Simulation summary

Y-doped monoclinic Hf₀.₂₅Zr₀.₇₅O₂ (P21/c) with Y on 6.25% of cation sites and charge-compensating vacancies on 1.56% of O sites, no applied stress, one SQS realization with cell contents Zr₂₃Hf₇Y₂O₆₃ / r2SCAN+rVV10 / β angle: 99.2 ° / cell volume normalized per cation site: 35.36 Å³
Hf₀.₅Zr₀.₅O₂ with the monoclinic P21/c structure and dual cation substitution by Mg (6.25%) and W (6.25%), no applied stress, one SQS realization with cell contents Hf₁₄Zr₁₄Mg₂W₂O₆₄ / r2SCAN+rVV10 / β angle: 99.2 ° / cell volume normalized per cation site: 34.27 Å³
monoclinic (P21/c) Hf0.5Zr0.5O2 with Sc on 6.25% of the cation sites and H on 3.12% of the anion sites, stress-free, one quasi-random Hf15Zr15Sc2O62H2 cell / r2SCAN+rVV10 / β angle: 99.4 ° / cell volume normalized per cation site: 34.59 Å³